- electron-impact fragmentation of HfHCl gas into the cation HfCl⁺ and the atomic anion H⁻: ωB97M-V//ωB97X-D3(BJ) (remark: not checked against measurements; spin-contaminated) 0 K thermochemical threshold energy 9.10 eV
- reaction WF(NH2)(g) + e⁻ → WF⁺(g) + NH2⁻(g) + e⁻: ωB97M-V//ωB97X-D3(BJ) (remark: not checked against measurements; a ground state's spin is unsure) 0 K thermochemical threshold energy 11.94 eV
- Br⁻ production by DEA to gas-phase WOBr with WO as the neutral fragment: r2SCAN-D4//ωB97X-D3(BJ) (remark: not checked against measurements; a ground state's spin is unsure) 0 K thermochemical threshold energy 1.03 eV
- gas-phase dissociative electron attachment e⁻ + ZnMeF → ZnMe + F⁻: CCSD(T)//ωB97X-D3(BJ) (remark: not checked against measurements) 0 K thermochemical threshold energy 2.29 eV
- gas-phase dissociative electron attachment e⁻ + SiMe2F(NHSiMe3) → SiMe2(NHSiMe3) + F⁻: PBE0-D3(BJ)//ωB97X-D3(BJ) (remark: not checked against measurements) 0 K thermochemical threshold energy 3.46 eV
- dissociative (e,2e) reaction of gas-phase TiCl3(OSiH3) leading to neutral TiCl3 and structurally rearranged SiH3O⁺: ωB97M-V//ωB97X-D3(BJ) (remark: not checked against measurements; unsure, as CCSD(T) disagrees) 0 K thermochemical threshold energy 10.63 eV
- gas-phase dissociative electron attachment e⁻ + SnMe2(NH2) → SnMe2 + NH2⁻: CCSD(T)//ωB97X-D3(BJ) (remark: not checked against measurements) 0 K thermochemical threshold energy 1.36 eV
- the gas-phase dissociative ionization e⁻ + C5F10O → CF3CFC(O)CF3 + CF3⁺ + 2 e⁻, parent molecule: perfluoro(3-methyl-2-butanone): r2SCAN-D4//ωB97X-D3(BJ) 0 K thermochemical threshold energy 12.10 eV
- gas-phase dissociative ionization e⁻ + Te(iPr)F → Te(iPr)⁺ + F + 2 e⁻: CCSD(T)//ωB97X-D3(BJ) (remark: not checked against measurements) 0 K thermochemical threshold energy 11.70 eV
- gas-phase dissociative electron attachment e⁻ + IrCp(CO)(py) → IrCp(CO)⁻ + pyridine, py: pyridine: B2GP-PLYP-D3(BJ)//ωB97X-D3(BJ) (remark: not checked against measurements) 0 K thermochemical threshold energy 0.32 eV
- gas-phase Co(CO)(N2)⁺ production via e⁻ + Co(CO)(NO)(N2) → Co(CO)(N2)⁺ + NO + 2e⁻: PBE0-D3(BJ)//ωB97X-D3(BJ) (remark: not checked against measurements) 0 K thermochemical threshold energy 8.41 eV
- appearance of Cl⁺ from gaseous IrClBr3 under electron impact (co-products: IrBr3 + 2 e⁻): B2GP-PLYP-D3(BJ)//ωB97X-D3(BJ) (remark: not checked against measurements; a ground state's spin is unsure) 0 K thermochemical threshold energy 15.29 eV